DFT results

DD-PBE0 predicts that an interstitial O$_{2}$ molecule in a-InZnO with In:Zn = 1:5 (remark: a learned potential made the glass; not checked against measurements, and a related check on crystals missed) has a standard deviation over sites beside voids of the transition level (0/-2) of 0.25 eV and a standard deviation over sites beside voids of the transition level (0/-1) of 0.28 eV.